Computed values

With RPBE//r²SCAN+rVV10, we obtain for the etch step *Ga + *NH2 + HCl(g) + H2O(g) → *Ga-Cl + H2O(g) + NH3(g) (HCl turning NH2 into NH3, with H2O as the proton's relay) on NH2/H-terminated GaN(10-10) (one NH2 per surface Ga, one H per surface N) (in-plane cell area of 0.99 nm²) (remark: not checked against measurements; a higher saddle may lie on the way; a lower path may exist; the saddle covers only a later part of the step; the saddle covers only part of the step) a reverse barrier from the adsorbed products of 1.16 eV.

With r²SCAN, we obtain for a Ga atom (bonded to 5 O; 3.91 Å from the defect) at an O vacancy with one H 2.0 Å away (charge -1; as H on metal; the missing O was bonded to 1 In and 2 Ga; the metals nearest to the vacant site are In at 1.5 Å, Ga at 2.0 Å, Ga at 2.6 Å, Zn at 3.3 Å and Ga at 3.4 Å) in amorphous In-Ga-Zn-O (In:Ga:Zn = 2:3:1) (remark: not checked against measurements; a learned potential made the glass; it may ionize in a larger cell; metals trap two of the electrons, and in HSE06 such forms are almost never as stable as charge +1; without the cell's charged background, about 0.2 eV higher per unit of positive charge; with the core hole its sign may differ) a ΔE_B(Ga 1s, initial state) with respect to the pristine-film Ga average of -0.30 eV and an initial-state Ga 1s core-level shift (CLS) from the same atom's binding energy in the pristine structure of 0.02 eV.

With HSE, we obtain for an O atom (bonded to 2 Si at 1.59 to 1.60 Å with an angle of 120°; 3.8 Å from the defect's centre; 4.0 Å into the amorphous Si2N2O from the interface) at an N vacancy (charge +1; 0.7 Å into the amorphous Si2N2O from the interface) in a stack of Si2N2O/Si(001) interface (remark: one small model of the interface; atoms move off their sites) a ground-state O partial charge from intrinsic atomic orbitals of -0.91 e.

Calculations on an O atom (neighbours Ga at 1.85 Å (which has 4 O), Zn at 2.23 Å (5 O), In at 2.23 Å (3 O), In at 2.25 Å (5 O); 4.51 Å from the defect) at an O vacancy holding one H (charge 0; as H on metal; the missing O was bonded to 1 In and 3 Zn; nearest metals Zn at 1.9 Å, Zn at 2.1 Å, Zn at 2.3 Å, In at 2.5 Å and Ga at 3.7 Å) in a-InGaZnO4 model prepared by cooling at 270 K/ps with r²SCAN (remark: not checked against measurements; a learned potential made the glass; the structure isn't a minimum in HSE06; this form is never the stable one in HSE06) yield a ¹⁷O isotropic hfcc of -101 MHz, an oxygen-17 principal hyperfine parameter A of smallest magnitude of -87.0 MHz, a ¹⁷O HFC tensor principal value of intermediate magnitude of -87.0 MHz and a ¹⁷O hyperfine tensor eigenvalue of greatest magnitude of -130 MHz.

Calculations on Sc-doped tetragonal (P42/nmc) ZrO2 with Sc on 12.5% of cation sites and compensating vacancies on 3.12% of O sites (on a (001) polar-phase template at +2% epitaxial strain, in its own energetically favored orientation, one Zr28Sc4O62 quasirandom configuration) with r²SCAN+rVV10 (remark: the tetragonal cell is distorted, and is tetragonal only on average) yield an average effective coordination number of Sc of 6.0, a mean interatomic distance from Sc to its bonded neighbors of 2.121 Å, an average effective coordination number of Zr of 6.4, a mean interatomic distance from Zr to its bonded neighbors of 2.132 Å, an average effective coordination number of O of 3.3 and a mean interatomic distance from O to its bonded neighbors of 2.134 Å.

Calculations on an ordered monolayer of the phosphonic acid C4H11O3P (R-PO(OH)2 → RPO3* + H2, R = butyl) on bare Ta(110) surface with BEEF-vdW on rev-vdW-DF2 geometries (remark: not checked against measurements; a small difference, which magnifies errors) yield an incremental reaction energy per added molecule (3.72 → 4.35 nm⁻², negative if exothermic) of -3.0 eV and an incremental reaction energy per added molecule (4.35 → 5.21 nm⁻², negative if exothermic) of -0.2 eV.

Calculations on gaseous AlMe2(NHMe) (name: dimethyl(methylamido)aluminium) with binary-encounter-Bethe (BEB) theory on G0W0 levels//ωB97X-D3(BJ) (remark: this method missed its lab check) yield a peak total electron-impact ionisation cross-section of 15.6 Å².

With a mean-field microkinetic model on RPBE//rev-vdW-DF2 (worse than guessing on published processes), we obtain for AB-type thermal Ru ALD on Ru(10-15) (A = Ru(dmpd)(EtCp), B = N2H4) (doses: 10 Pa for 2 s then 100 Pa for 10 s, with 5 s purges, dmpd: 2,4-dimethylpentadienyl) (remark: this model missed its lab check; every site acts as a step edge in the model; the precursor already loosens a ligand as it lands; the model has no sink for the precursor's carbon, so any that stays limits growth; no growth of Ru; that may be false, as this functional puts deposition too far uphill) a net Ru gain per ALD cycle at a substrate temperature of 400 °C of 0.062 atoms/nm².

Calculations on a Zn atom (bonded to 4 O; 2.03 Å from the defect) at an O vacancy (charge +2; the missing O was bonded to 2 In and 2 Zn; nearest metals Zn at 2.0 Å, In at 2.4 Å, Zn at 2.6 Å, In at 2.9 Å and Zn at 3.3 Å) in amorphous In-Zn mixed oxide with a molar In-to-Zn ratio of 1:5 with r²SCAN (remark: such values missed their lab check; a learned potential made the glass) yield a zinc-67 quadrupolar coupling C_Q of 24.4 MHz and an asymmetry η_Q of the quadrupole coupling tensor of 0.48.

With HSE06 on r²SCAN geometries, we obtain for a Ga atom (bonded to 4 O; 3.34 Å from the defect) at an O vacancy with one H 6.8 Å away (charge +1; as H on metal; the missing O was bonded to 2 In, 1 Ga and 1 Zn; the metals nearest to the vacant site are Zn at 1.9 Å, In at 1.9 Å, Ga at 2.3 Å, In at 2.5 Å and In at 3.4 Å) in amorphous In-Ga-Zn-O (In:Ga:Zn = 3:2:1) (remark: such values missed their lab check; a learned potential made the glass; includes a lasting rearrangement of the glass) a nuclear quadrupole coupling constant C_Q of ⁷¹Ga of 19.6 MHz.

With r²SCAN ΔSCF on r²SCAN+rVV10 geometries, we obtain for a surface O atom (bonded to Si, and to Si of the adsorbate; 0.9 Å below the adsorbate-free surface's top heavy atom) beside reacted SiH3(NMe2) (split into C2H8NSi (on O) and H (on Si)) on dehydrated amorphous SiO2 with strained, exposed Si sites and 1.4 free OH/nm² (adsorbed at a surface density of 0.69 × 10¹⁴ per cm²) (remark: its lab check passed, but had no case like this; one small patch, and a learned potential made the glass; the surface is metastable, as it has a lower form; other products may be lower) an O 1s binding energy (referenced to the vacuum level of the adsorbate-free surface, calibrated to one measured line) of 537.90 eV, an O 1s BE shift from the substrate signal of -0.27 eV, an O 1s CLS in the initial-state approximation, relative to the substrate peak of -0.20 eV and a final-state contribution to the O 1s core-level shift relative to the substrate peak of -0.07 eV.

With optB88-vdW//rev-vdW-DF2, we obtain for molybdenum cyclo[CCHCHCHCHCH] fragment on Mo(321) with a 7.2 C/nm² precoverage (A = 1.11 nm²) (remark: the same calculation in rev-vdW-DF2 missed its lab check on clean surfaces; the surface itself rearranges; the layer rearranges into a higher form than its reference, and a lower one may exist; an adsorbate's ring lies on the surface, and has nearly left its metal) an adsorption energy penalty vs. the clean surface (positive = weaker binding) of -0.61 eV.

With r²SCAN with semicore states, we obtain for a Ga atom (bonded to 4 O at 1.86 to 1.91 Å) in amorphous Ga-Zn oxide (Ga:Zn = 1:1) (defect-free, quenched sample 3) (remark: such values missed their lab check; a learned potential made the glass; the sign means little, as η is near 1) a nuclear quadrupole coupling constant C_Q of ⁷¹Ga of -22.3 MHz.

Calculations on an H atom (neighbours Zn at 1.75 Å (which has 5 O), Zn at 1.77 Å (4 O); nearest O at 2.44 and 2.54 Å) at an O vacancy with one H 2.0 Å away (charge 0; as H on metal; the missing O was bonded to 2 In and 2 Zn; the metals nearest to the vacant site are Zn at 1.9 Å, In at 2.0 Å, In at 2.2 Å, Zn at 3.0 Å and Zn at 3.3 Å) in amorphous In-Zn mixed oxide with a molar In-to-Zn ratio of 1:2 with HSE06 on r²SCAN geometries (remark: not checked against measurements; a learned potential made the glass; it may ionize in a larger cell; this form is never the stable one in HSE06) yield a Fermi contact term of the ¹H hyperfine interaction of 101 MHz, a ¹H hyperfine coupling tensor principal component (smallest in magnitude) of 98.0 MHz, an A_mid(¹H) (hyperfine principal value of intermediate magnitude) of 99.0 MHz and a ¹H hyperfine interaction along the principal axis of strongest coupling of 105 MHz.

With GGA-PBEsol, we obtain for an isolated Ti adatom at the A-type step (square microfacet) of Os(0001) (remark: the same calculation in r2SCAN+rVV10 missed its lab check on metal adatoms) an adsorption energy at the step foot, relative to the free atom (negative = bound) of -7.836 eV.

Calculations on a Ru substitutional on In in ordered In0.5Al0.5P in P-4m2 with DD-RSH-CAM (remark: less sure for a partly filled d or f shell) yield an ε(0/1+) − E_v of 0.84 eV, a donor ionization energy (0/1+) of 1.54 eV, an acceptor ionization energy (1-/0) of 1.42 eV, an E_c − ε(1-/0) of 0.95 eV, an ε(2-/1-) − E_v of 2.03 eV and an E_c − ε(2-/1-) of 0.34 eV.

With r²SCAN, we obtain for an In atom (bonded to 6 O; 3.82 Å from the defect) at an O vacancy holding one H (charge -1; as H on metal; the missing O was bonded to 3 In; nearest metals In at 1.9 Å, In at 2.0 Å, In at 2.7 Å, Zn at 3.0 Å and Zn at 3.1 Å) in amorphous In-Zn mixed oxide with a molar In-to-Zn ratio of 2:1 (remark: not checked against measurements; a learned potential made the glass; it may ionize in a larger cell; metals trap two of the electrons, and in HSE06 such forms are almost never as stable as charge +1; without the cell's charged background, about 0.2 eV higher per unit of positive charge; with the core hole its sign may differ) a ΔE_B(In 1s, initial state) with respect to the pristine-film In average of 0.22 eV and an initial-state In 1s core-level shift (CLS) from the same atom's binding energy in the pristine structure of 0.05 eV.

With rev-vdW-DF2//r²SCAN+rVV10, we obtain for the reaction InCH3(g) + NH2* → NH(InH(CH3))* (insertion in a surface bond) at a surface In atom on H-terminated InN(0001) apart from the reaction site (3/4 ML H, with an H-terminated In neighbour, 1.30 nm² supercell) (remark: not checked against measurements; a higher saddle may lie on the way; the path was followed in a higher electronic state; the surface rearranged as it relaxed) an energy barrier measured from the adsorbed state of 2.15 eV, a transition state energy with respect to the isolated reactants of -0.08 eV and a reverse barrier of 0.57 eV.

With r²SCAN, we obtain for one impact of a neutral 50 eV Ar atom on free monolayer of h-BN (incident at 30° from the normal, on a line that passes 1.01 Å from N at the top and 0.24 Å from B at the top, slab at 0 K) (remark: not checked against measurements; one trajectory, not a mean) an energy of the relaxed post-impact slab and all outgoing species at rest, relative to the initial slab plus the isolated projectile of 16.34 eV.

Calculations on Al_5 cluster on clean Si-Co-Si-trilayer-terminated CoSi2(111) (most stable isomer lying flat on the surface) with r²SCAN+rVV10 (remark: the flat form isn't level) yield a shortest Al-Al bond length in the cluster of 2.59 Å, a shortest interatomic distance to Si in the surface of 2.45 Å, a Bader net charge on the supported cluster (positive = electron-deficient) of 4.85 e, a cluster net spin magnetic moment from Hirshfeld analysis of 0.0 μ_B and a binding energy of the cluster to the surface, relative to the free cluster in the same frozen geometry (positive if bound) of 13.22 eV.

Calculations on the C-C pair (C(Si)–C(Si)) in β-silicon nitride (lowest-energy structure taken separately for each charge) with DD-r²SCAN (remark: not checked against measurements) yield a relaxation volume at charge -2, Fermi level at the top of the valence band of -7.6 Å³, a relaxation volume ΔV_rel of the -2 charge state, Fermi energy at the conduction band edge of -12.1 Å³, a sensitivity of the defect formation energy to biaxial tensile strain in the (001) plane, charge state -2, electron chemical potential at the VBM of 374 meV/%, a lowest slope of formation energy vs. tensile strain among defect orientations, uniaxial stress along [100], charge -2, Fermi level at the valence band maximum of 40 meV/% and a maximum strain derivative of the defect formation energy over orientations, uniaxial tension along [100], charge state -2, Fermi level at the VBM of 234 meV/%.

With r²SCAN, we obtain for an In atom (bonded to 6 O; 3.64 Å from the defect) at an O vacancy holding one H (charge -1; as H on metal; the missing O was bonded to 3 In and 1 Zn; nearest metals In at 2.0 Å, In at 2.0 Å, Zn at 2.3 Å, In at 2.7 Å and Zn at 3.2 Å) in amorphous In-Ga-Zn oxide (In:Ga:Zn = 4:2:3) (remark: not checked against measurements; a learned potential made the glass; it may ionize in a larger cell; metals trap two of the electrons, and in HSE06 such forms are almost never as stable as charge +1; without the cell's charged background, about 0.2 eV higher per unit of positive charge; with the core hole its sign may differ) a ΔE_B(In 1s, initial state) with respect to the pristine-film In average of 0.06 eV and an initial-state In 1s core-level shift (CLS) from the same atom's binding energy in the pristine structure of 0.03 eV.

With binary-encounter-Bethe (BEB) theory on G0W0 levels//ωB97X-D3(BJ), we obtain for gaseous Ta(OMe) (name: methoxotantalum) (remark: not checked against measurements) a Maxwell-averaged electron ionisation rate coefficient ⟨σv⟩ at T_e = 2 eV of 2.7e-15 m³/s, a Maxwell-averaged electron ionisation rate coefficient ⟨σv⟩ at T_e = 3 eV of 1.1e-14 m³/s, a Maxwell-averaged electron ionisation rate coefficient ⟨σv⟩ at T_e = 5 eV of 4e-14 m³/s and a Maxwell-averaged electron ionisation rate coefficient ⟨σv⟩ at T_e = 10 eV of 1.3e-13 m³/s.

Calculations on the reaction AsH3(g) + H* → AsH2* + H2(g) (exchange with a surface group; the two bonds swap partners) at a surface Ge atom on hydrogen-terminated Ge(001)-2×1 surface (surface supercell of 2.56 nm²) with r²SCAN+rVV10 yield a d_As-Ge (new bond, final state) of 2.44 Å.